We ran RPBE//rev-vdW-DF2 on cyclo[C(CH₃)N(CH₃)SiHN(CH₃)] on the Ni/Si-terminated NiSi (010) facet (axis convention b < a < c) (remark: the same calculation in rev-vdW-DF2 missed its lab check) and found that its formation energy (gas-phase reference states: CH₄, NH₃, SiH₄, H₂) is 4.78 eV.
When a near-interfacial O vacancy in the am-Al₂O₃/SnO(001) heterostructure (interface 2, 4.9 Å into a-Al₂O₃, site CN = 3 (Al), ε_F at VBM of SnO, μ set by the O₂ molecule) is calculated with HSE06+D3(BJ) (remark: one site in one model; a lower structure may be missing; not checked against measurements), the defect formation energy in charge state +2 is 6.05 eV.
We ran RPBE//rev-vdW-DF2 on NH2 adsorbed on Ir(211) precovered with 1.6 hfac per nm² (1.82 nm² cell, hfac: hexafluoroacetylacetonate) (remark: the same calculation in rev-vdW-DF2 missed its lab check on clean surfaces) and found that its ΔE_f [NH₃(g)/H₂(g) reference] is -0.88 eV.
We ran r²SCAN+rVV10//rev-vdW-DF2 on CH₂ on acac-precovered Rh(111) (1.9 acac/nm²) (1.57 nm² cell, acac: acetylacetonate) (remark: the same calculation in rev-vdW-DF2 missed its lab check on clean surfaces; the slab's lower magnetic state isn't used) and found that its ΔE_f [CH₄(g)/H₂(g) reference] is 0.74 eV.
When the O-site F dopant in a-InGaZnO₄ (on the site of the oxygen atom that had bonds of 1.86, 1.97 and 2.21 Å to Ga, Zn and In, E_F at the bottom of the conduction band, with respect to ½F₂ and ½O₂) is calculated with HISS (remark: a learned potential made the glass; not checked against measurements; one site in one model; includes a lasting rearrangement of the glass), the formation energy in charge state +1 is -0.58 eV.
When Al-site Zn near the a-Al₂O₃/a-InGaZn₄O₇ interface (1.9 Å into the amorphous Al2O3 from interface 2, at a site bonded to 5 O, Fermi level at the VBM of amorphous InGaZn4O7, against hcp Zn and fcc Al) is calculated with r²SCAN (remark: one site in one model; not converged with the cell's size; not checked against measurements), the defect formation energy in charge state -1 is 6.04 eV.
We ran r²SCAN+rVV10//rev-vdW-DF2 on CH₂CH/HfSi(210) (Si termination, lattice parameters b < c < a) (remark: the same calculation in rev-vdW-DF2 missed its lab check) and found that its ΔE_f [CH₄(g)/H₂(g) reference] is 1.82 eV.
We ran HISS on H interstitial near the o-Hf₀.₅Zr₀.₅O₂(100)/a-Al₂O₃ interface (3.5 Å into the amorphous Al2O3 from interface 1, bonded to 1 O at charge +1, bonded to 2 Al at charge -1, Fermi level at the VBM of orthorhombic Hf0.5Zr0.5O2, against H2 molecules) (remark: one site in one model; not checked against measurements) and found that its defect formation energy in charge state 0 is 2.61 eV and its defect formation energy in charge state -1 is 5.72 eV.